Simulation summary

Formula  Space group  Case  Functional  Result
Ca3LaSe4  Cmmm  -2.25% strain along the [010] axis, no transverse cell relaxation  PBEsol  density of states within about 0.2 eV of the Fermi level 0.255 states/eV per atom; energy relative to the unstrained cell 6.358 meV/atom; uniaxial stress, positive in tension -3.492 GPa
Mn2Pt3Al  P4mm  -  WC  density of states within about 0.2 eV of the Fermi level 0.604 states/eV per atom; spin polarisation near the Fermi level 25.65 %; largest spin moment on one atom 3.493 μB